Crystal & Space group & Case & Theory & Remark & Result \\
\hline
HfZrO4 & Pc & Ga on Hf's site next to Sc on Hf's site, polar orthorhombic phase, Hf and Zr in alternate (001) planes, charge -1, spin 1/2, about C1 symmetry, nucleus: Zr with 7 O at 2.02 to 2.34 Å, 2.34 Å from the atom with the most spin & PBEsol on HSE06 geometries & this charge is never the stable one & ⁹¹Zr nuclear quadrupole coupling constant (NQCC) -40.3 MHz; N↑ − N↓ in the atom's Voronoi cell -0.006 electrons \\
monoclinic O$_2$Zr & - & pair made of Al on the Zr site and C on the O site, charge 0, spin 1/2, on the O site with 3 Zr at a mean 2.09 Å, about C1 symmetry, nucleus: Zr with 7 O at 2.03 to 2.34 Å, 3.31 Å from the atom with the most spin & DD-PBE0 on HSE06 geometries & this charge is never the stable one & ⁹¹Zr nuclear quadrupole coupling constant (NQCC) 29.5 MHz; N↑ − N↓ in the atom's Voronoi cell 0.012 electrons \\
ZrSiO4 & I41/amd & vacancy of O next to a vacancy of Si, charge -1, spin 1/2, about C1 symmetry, nucleus: Zr with 8 O at 2.07 to 2.28 Å, 2.07 Å from the atom with the most spin & PBEsol on HSE06 geometries & this charge is never the stable one & ⁹¹Zr nuclear quadrupole coupling constant (NQCC) -30.7 MHz; N↑ − N↓ in the atom's Voronoi cell -0.003 electrons \\
w-AlN & - & pair made of Zn on the Al site and Zr on the Al site, charge -1, spin 1/2, about Cs symmetry, nucleus: Zr with 5 N at 1.99 to 2.70 Å, part of the defect and with the most spin & r2SCAN on HSE06 geometries & not checked against measurements & ⁹¹Zr nuclear quadrupole coupling constant (NQCC) -25.0 MHz \\
baddeleyite-type HfO$_2$ & - & pair made of Ta on the Hf site and Zr on the Hf site, charge -1, spin 1, about C1 symmetry, nucleus: Zr with 7 O at 2.06 to 2.29 Å, part of the defect, 3.33 Å from the atom with the most spin & r2SCAN on HSE06 geometries & not checked against measurements & ⁹¹Zr nuclear quadrupole coupling constant (NQCC) -15.7 MHz \\